Simulation summary

compound	case	functional	⁶⁹Ga nuclear quadrupole coupling eQV_zz/h [MHz]	spin-up minus spin-down electron count in the atom's Voronoi cell [electrons]
gallium nitride	iron substituting for gallium (Fe_Ga), charge 0, spin 5/2, about C3v symmetry, nucleus: Ga with 4 N at 1.95 Å, 3.18 Å from the atom with the most spin, mean of 3 alike	PBEsol on HSE06 geometries	2.53	0.013